Crystal	Space group	Functional	Remark	Result
monoclinic C$_{2}$H$_{6}$CdCl$_{2}$N$_{10}$	P2$_{1}$/c, No. 14	r²SCAN+rVV10	-	energy above hull 198 meV/atom; cohesive energy 4.08 eV/atom; density 2.47 g/cm³
tetragonal Ti$_{3}$TaRh$_{2}$	P4/mmm, No. 123	r²SCAN	-	interband ε2 (0.5 eV) 75; interband ε2 (0.75 eV) 59; interband ε2 (1 eV) 53; interband ε2 (1.25 eV) 39; interband ε2 (1.5 eV) 30; interband ε2 (2 eV) 18
tetragonal La$_{4}$ZnGa$_{3}$	I4/mmm, No. 139	r²SCAN	-	theoretical band gap 0.0 eV
Bi2AsP	R3m	r²SCAN+rVV10	-	absorption of a small sphere in water (400 to 700 nm) 5.8 μm²/μm³; absorption of a small sphere in water (700 to 1350 nm) 2.4 μm²/μm³
monoclinic Ti$_{4}$Pd$_{2}$Zn$_{5}$	P2/m, No. 10	r²SCAN	-	log moment slope with log volume 1.04; hydrostatic bulk modulus 119 GPa
cubic NbWCrMn	F-43m, No. 216	r²SCAN	-	electrons per atom (filled shells, Nb 4d) 4.3; band centre from the Fermi level (filled shells, Nb 4d) -2.98 eV; electrons per atom (filled shells, W 5d) 4.9; band centre from the Fermi level (filled shells, W 5d) -3.07 eV; electrons per atom (filled shells, Cr 3d) 5.2; band centre from the Fermi level (filled shells, Cr 3d) -2.04 eV
Sr4Ge3Si	Pmm2	r²SCAN	-	mean Bader basin volume (Sr) 21.5 Å³; mean Bader basin volume (Ge) 35.7 Å³; mean Bader basin volume (Si) 35.0 Å³
monoclinic Co$_{5}$Pd	C2/m, No. 12	r²SCAN	-	magnetic moment 1.6 μB/atom
monoclinic Cs$_{3}$Sc$_{2}$As$_{3}$	P2$_{1}$/m, No. 11	r²SCAN+rVV10	-	formation energy -1.0 eV/atom
orthorhombic MgPt$_{4}$Cu$_{3}$	Pmma, No. 51	r²SCAN	-	states at the Fermi level per eV per atom of its element (Pt 5d) 0.46; states at the Fermi level per eV per atom of its element (Cu 3d) 0.20
La3Pd6Ag2	Im-3m	r²SCAN	-	quadrupole coupling size (Pd) 201 MHz; highest NQR line (Pd) 53.5 MHz; field gradient Vzz (Ag) 16.5 ×10²¹ V/m²; field gradient's asymmetry (Ag) 0.00
tetragonal La$_{2}$ScRh$_{4}$Ga$_{3}$	P-4m2, No. 115	r²SCAN	-	electrons per atom (filled shells, La 5d) 2.0; band centre from the Fermi level (filled shells, La 5d) -2.57 eV; electrons per atom (filled shells, La 4f) 0.2; band centre from the Fermi level (filled shells, La 4f) -1.85 eV; electrons per atom (filled shells, Sc 3d) 1.7; band centre from the Fermi level (filled shells, Sc 3d) -2.29 eV
triclinic ZnAl$_{2}$Se$_{3}$S	P1, No. 1	r²SCAN shifted to the HSE06 gap	-	refractive index at long wavelengths 2.33; electronic permittivity 5.43; refractive index at 589 nm 2.44; birefringence at long wavelengths 0.012; birefringence at 589 nm 0.017; Abbe number 17
cubic ScMgPtZn	F-43m, No. 216	r²SCAN	-	interband ε2 (0.5 eV) 44; interband ε2 (0.75 eV) 54; interband ε2 (1 eV) 40; interband ε2 (1.25 eV) 17; interband ε2 (1.5 eV) 10; interband ε2 (2 eV) 5.1
FeRhIr	I4mm	HSE06	-	theoretical band gap 0.0 eV
Cs2KAlCl6	No. 225	r²SCAN+rVV10 shifted to the HSE06 gap	-	onset of direct absorption at 10 per μm 7.50 eV; direct absorption at 589 nm 0.00 per μm; efficiency of an ideal solar cell 0.5 μm thick by direct absorption 0.0 %
monoclinic C$_{2}$H$_{6}$SeSCl$_{2}$	P2$_{1}$, No. 4	r²SCAN+rVV10	-	nearest neighbours (C–H) 1.09 Å; nearest neighbours (C–S) 1.79 Å; nearest neighbours (Se–S) 2.27 Å; nearest neighbours (Se–Cl) 2.35 Å
triclinic C$_{15}$H$_{15}$F$_{3}$N$_{4}$O$_{2}$	P-1, No. 2	r²SCAN+rVV10	-	distance to the next valence band 0.04 eV
tetragonal Rb$_{2}$AmTa$_{2}$O$_{7}$	I4/mmm, No. 139	r²SCAN	-	electrons per atom (filled shells, Ta 5d) 2.4; band centre from the Fermi level (filled shells, Ta 5d) -6.60 eV; electrons per atom (filled shells, O 2p) 4.9; band centre from the Fermi level (filled shells, O 2p) -5.33 eV
orthorhombic MgIrGa	I2$_{1}$2$_{1}$2$_{1}$, No. 24	r²SCAN	metallic, and in good metals electrons carry most of the heat	bulk over shear modulus 2.14; longitudinal sound speed 4.76 km/s; transverse sound speed 2.55 km/s; mean sound speed 2.85 km/s; Debye temperature 337 K; minimum lattice thermal conductivity 0.87 W/(m K)
orthorhombic YAu$_{2}$	Cmcm, No. 63	r²SCAN	-	unscreened plasma energy of free electrons 4.66 eV; least unscreened plasma energy over polarisations 3.69 eV; lowest plasmon 11.69 eV; plasmonic quality −ε1/ε2 at 633 nm 1.1; sunlight absorbed by an opaque piece 34 %; daylight through a 10 nm film 42 %
triclinic C$_{11}$H$_{10}$ClCuN$_{3}$O$_{2}$	P-1, No. 2	r²SCAN+rVV10	-	mean Bader basin volume (Cu) 10.7 Å³; mean Bader basin volume (C) 9.5 Å³; mean Bader basin volume (O) 16.2 Å³; mean Bader basin volume (N) 12.4 Å³; mean Bader basin volume (H) 5.7 Å³; mean Bader basin volume (Cl) 33.1 Å³
monoclinic Tl$_{3}$Er$_{2}$YSe$_{6}$	C2/m, No. 12	r²SCAN+rVV10	4f levels left out	energy above hull 0.0 meV/atom; density 7.43 g/cm³; formation energy with spin-orbit coupling -1.570 eV/atom
tetragonal K$_{6}$O$_{2}$IBr	P4/mmm, No. 123	r²SCAN+rVV10 shifted to the HSE06 gap	-	theoretical onset above band gap 0.04 eV; onset of direct absorption at 10 per μm 5.06 eV; direct absorption at 589 nm 0.00 per μm; efficiency of an ideal solar cell 0.5 μm thick by direct absorption 14.7 %
tetragonal YPd$_{2}$Ge$_{2}$	P4/nmm, No. 129	r²SCAN	-	formation energy -0.8 eV/atom
monoclinic ZrTi$_{2}$Pd$_{4}$Sb$_{4}$	Pm, No. 6	r²SCAN	-	formation energy -0.6 eV/atom
beta-Li$_{3}$PO$_{4}$	-	r²SCAN	-	electron effective mass 0.63 m_e
rhombohedral MgAu$_{12}$Al$_{6}$	R-3, No. 148	r²SCAN	-	states at Fermi level with spin-orbit coupling 0.29 per eV per atom
monoclinic Mg$_{2}$MnSbO$_{6}$	P2$_{1}$/m, No. 11	HSE06	-	theoretical band gap 2.5 eV
tetragonal MnPd$_{6}$Sn	P4/mmm, No. 123	r²SCAN	-	permittivity at 633 nm (ε1) -2.8; permittivity at 633 nm (ε2) 26
LaAgIn	P-62m	r²SCAN	-	electrons per atom (filled shells, In 5s) 1.2; band centre from the Fermi level (filled shells, In 5s) -5.54 eV; electrons per atom (filled shells, In 5p) 2.3; band centre from the Fermi level (filled shells, In 5p) -2.02 eV
rhombohedral NiRh$_{2}$PtAl$_{4}$	R-3m, No. 166	r²SCAN	-	electrons per atom (filled shells, Ni 3d) 9.0; band centre from the Fermi level (filled shells, Ni 3d) -2.31 eV; electrons per atom (filled shells, Rh 4d) 8.6; band centre from the Fermi level (filled shells, Rh 4d) -3.38 eV; electrons per atom (filled shells, Pt 5d) 9.0; band centre from the Fermi level (filled shells, Pt 5d) -4.81 eV